## Sn3MgPbSe2Te3 [Amm2], +1% biaxial strain in the (001) plane
r2SCAN results
a-axis lattice constant: 6.270 Å
unit-cell edge length b: 6.272 Å
c-axis lattice parameter: 31.05 Å
ρ_calc: 6.138 g/cm^3
mean nearest-neighbour distance: 2.931 Å
d_min(Sn–first shell): 2.801 Å

## CsCl3 [R-3m]
PBEsol results
remark: without LO-TO splitting
highest Γ-point phonon frequency: 273 cm-1

## Cu2SiSe4 [I-42m], +1.6% biaxial strain in the (110) plane
HSE06 results
calculated electronic band gap: 0.00 eV

## Sn3ZrSSe7 [P3m1]
HSE06+D3 results
calculated direct band gap: 1.681 eV

## Cu3Nb2 [I4/mmm]
PBEsol results
volume: 14.0 A^3/atom

## InBa2SbP [P21/m]
HSE03 results
calculated electronic band gap: 0.00 eV

## Ni2Cd2MgO5 [Cm]
PBEsol results
magnetic moment: 0.15 Bohr magnetons per atom

## AuCuFe2O4 [P-6m2], +1.2% biaxial strain in the (0001) plane
PBEsol results
remark: doubtful: it relaxed to a cell whose proportions differ from the given one's by over 8%
volume: 10.4 A^3/atom